r2SCAN gives amorphous Lu<sub>0.6</sub>Y<sub>0.4</sub>O<sub>1.29</sub>N<sub>0.14</sub> deposited on 4H-SiC (remark: a learned potential made the glass) an insulator density of 7.503 g/cm³ and an insulator's optical permittivity of 3.956. r2SCAN predicts that amorphous La<sub>0.6</sub>Ta<sub>0.4</sub>O<sub>1.9</sub> deposited on GaN (remark: a learned potential made the glass) has an insulator density of 6.863 g/cm³ and an insulator's optical permittivity of 4.043. r2SCAN predicts that amorphous Si<sub>0.6</sub>Hf<sub>0.4</sub>O<sub>2</sub> deposited on Ga<sub>2</sub>AsP (remark: a learned potential made the glass; this method failed its lab check) has an insulator density of 4.301 g/cm³ and an insulator's optical permittivity of 2.578. r2SCAN predicts that amorphous Lu<sub>2</sub>O<sub>3</sub> deposited on In<sub>2</sub>AsP (remark: a learned potential made the glass; this method failed its lab check) has an insulator density of 9.266 g/cm³ and an insulator's optical permittivity of 3.665. r2SCAN predicts that amorphous Mg<sub>0.5</sub>P<sub>0.5</sub>O<sub>1.07</sub>N<sub>0.46</sub> deposited on GaN (remark: a learned potential made the glass) has an insulator density of 2.553 g/cm³ and an insulator's optical permittivity of 2.607. r2SCAN gives amorphous Ta<sub>0.8</sub>Y<sub>0.2</sub>O<sub>2.3</sub> deposited on monolayer WS<sub>2</sub> (remark: a learned potential made the glass; this method failed its lab check) an insulator density of 7.007 g/cm³ and an insulator's optical permittivity of 3.989. r2SCAN predicts that amorphous B<sub>0.8</sub>Si<sub>0.2</sub>O<sub>1.6</sub> deposited on SiGe (remark: a learned potential made the glass; this method failed its lab check) has an insulator density of 1.681 g/cm³ and an insulator's optical permittivity of 1.969. r2SCAN gives amorphous Ga<sub>0.8</sub>Ti<sub>0.2</sub>O<sub>1.6</sub> deposited on 4H-SiC (remark: a learned potential made the glass) an insulator density of 4.641 g/cm³ and an insulator's optical permittivity of 3.670. r2SCAN predicts that amorphous Hf<sub>0.7</sub>Nd<sub>0.3</sub>O<sub>1.35</sub>N<sub>0.34</sub> deposited on 4H-SiC (remark: a learned potential made the glass) has an insulator density of 8.459 g/cm³ and an insulator's optical permittivity of 4.616. r2SCAN predicts that amorphous Tm<sub>0.6</sub>B<sub>0.4</sub>O<sub>1.5</sub> deposited on Si (remark: a learned potential made the glass; this method failed its lab check) has an insulator density of 6.753 g/cm³ and an insulator's optical permittivity of 3.175. r2SCAN gives amorphous Si0.6Ta0.4O1.6N0.4 on monolayer MoTe2 (remark: a learned potential made the glass; this method failed its lab check) an insulator density of 4.424 g/cm³ and an insulator's optical permittivity of 3.121. r2SCAN predicts that amorphous Mg0.9Lu0.1O1.05 on GaN (remark: a learned potential made the glass) has an insulator density of 3.800 g/cm³ and an insulator's optical permittivity of 2.986. r2SCAN gives amorphous Hf<sub>0.9</sub>Ba<sub>0.1</sub>O<sub>1.9</sub> deposited on Si (remark: a learned potential made the glass; this method failed its lab check) an insulator density of 8.517 g/cm³ and an insulator's optical permittivity of 3.984. r2SCAN gives amorphous Zn<sub>0.9</sub>Y<sub>0.1</sub>O<sub>0.64</sub>N<sub>0.27</sub> deposited on GaN (remark: a learned potential made the glass) an insulator density of 5.205 g/cm³ and an insulator's optical permittivity of 5.051. r2SCAN gives amorphous Sc<sub>0.6</sub>Hf<sub>0.4</sub>O<sub>1.7</sub> deposited on GaN (remark: a learned potential made the glass) an insulator density of 5.954 g/cm³ and an insulator's optical permittivity of 4.083. r2SCAN predicts that amorphous ScTaO<sub>4</sub> deposited on SiGe (remark: a learned potential made the glass; this method failed its lab check) has an insulator density of 5.611 g/cm³ and an insulator's optical permittivity of 3.879. r2SCAN gives amorphous La0.9Zr0.1O1.13N0.28 on GaN (remark: a learned potential made the glass) an insulator density of 5.841 g/cm³ and an insulator's optical permittivity of 4.698. r2SCAN gives amorphous Y<sub>2</sub>O<sub>3</sub> deposited on monolayer WS<sub>2</sub> (remark: a learned potential made the glass; this method failed its lab check) an insulator density of 4.997 g/cm³ and an insulator's optical permittivity of 3.810. r2SCAN gives amorphous Ge<sub>0.6</sub>Hf<sub>0.4</sub>O<sub>1.22</sub>N<sub>0.52</sub> deposited on 4H-SiC (remark: a learned potential made the glass) an insulator density of 6.144 g/cm³ and an insulator's optical permittivity of 3.860. r2SCAN gives amorphous Ga<sub>0.6</sub>Ta<sub>0.4</sub>O<sub>1.63</sub>N<sub>0.18</sub> deposited on 4H-SiC (remark: a learned potential made the glass) an insulator density of 5.879 g/cm³ and an insulator's optical permittivity of 3.665. r2SCAN gives amorphous Lu0.8Al0.2O1.5 on GaN (remark: a learned potential made the glass) an insulator density of 8.265 g/cm³ and an insulator's optical permittivity of 3.493. r2SCAN gives amorphous Al<sub>0.5</sub>Hf<sub>0.5</sub>O<sub>1.07</sub>N<sub>0.46</sub> deposited on Si (remark: a learned potential made the glass; this method failed its lab check) an insulator density of 6.771 g/cm³ and an insulator's optical permittivity of 4.158. r2SCAN gives amorphous P<sub>0.7</sub>Ta<sub>0.3</sub>O<sub>2.5</sub> deposited on 3C-SiC (remark: a learned potential made the glass; this method failed its lab check) an insulator density of 3.356 g/cm³ and an insulator's optical permittivity of 2.504.